Computed values

* non-crystalline In-Ga oxide of metal composition In:Ga = 2:1, O atom (of a hydroxyl; neighbours In at 2.16 Å (which has 5 O), In at 2.21 Å (6 O); H at 0.971 Å; 0.97 Å from the defect) at interstitial H (charge -1; as a hydroxyl; nearest metals In at 2.8 Å, In at 2.9 Å, Ga at 2.9 Å, In at 3.0 Å and In at 3.1 Å): r²SCAN (remark: such values missed their lab check; a learned potential made the glass; metals trap two of the electrons, and in HSE06 such forms are almost never as stable as charge +1; includes a lasting rearrangement of the glass; the sign means little, as η is near 1) quadrupole coupling C_Q of ¹⁷O -6.09 MHz, field-gradient asymmetry η 0.88
* amorphous In-Ga oxide (In:Ga = 1:5), O atom (bonded to 1 In and 2 Ga; 2.97 Å from the defect) at an O vacancy (charge +2; the missing O was bonded to 1 In and 2 Ga; nearest metals Ga at 2.2 Å, In at 2.3 Å, Ga at 2.7 Å, Ga at 2.9 Å and Ga at 3.3 Å): LAK on r2SCAN geometries (remark: such values missed their lab check; a learned potential made the glass) quadrupole coupling C_Q of ¹⁷O 3.30 MHz